Computed values

HSE06 hybrid DFT gives a Si atom (bonded to 2 O at 1.61 to 1.62 Å and 2 Si at 2.31 to 2.35 Å; bonded to the added O; 0.9 Å into the Si from the interface) at interstitial O (charge 0; 0.3 Å into the Si from the interface) in a stack of (110)Si/SiO2 structure (remark: one small model of the interface) an intrinsic-atomic-orbital (IAO) charge of Si (ground state) of 1.03 e.